According to r²SCAN+U, triclinic Mg₃Co₃As₄O₁₆ (P1̄) has an energy of formation of -1.89 eV per atom.
According to r²SCAN+rVV10, ThRu3C (Pm-3m) has an energy of formation of -0.31 eV per atom.